According to DFT (PBEsol), BaCaMgN₂ (P3m1, trigonal) has a density of 4.31 g/cm^3.
According to DFT (PBEsol), Y₂MgPd₂ (P4/mbm, tetragonal) (wavelength: 633, thickness: 10) has a plasma energy (minimum over polarisation directions) of 3.45 eV, a ratio of the two largest principal plasma energies (smaller/larger) of 1, a reflectance (633 nm) of 57 %, a plasmonic figure of merit −ε′/ε″ at 633 nm of 0.40, a CIE L* of 78 and a redness (a*) of 3.